DFT results

Formula, Case, Functional, Remark, Nuclear quadrupole coupling constant C_Q of ¹⁷O [MHz], EFG asymmetry parameter η
amorphous phase of InGaZnO4 (3 K/ps quench), "O atom (bonded to 3 In and 1 Ga at 1.97 to 2.31 Å), pristine, quenched model 2", r²SCAN, such values missed their lab check; a learned potential made the glass, -2.26, 0.53